crystal & space group & functional & ε(0) \\
\hline
ordered Rb$_{0.8}$K$_{0.2}$H & R$\bar{3}$m & r2SCAN meta-GGA & 7.5 \\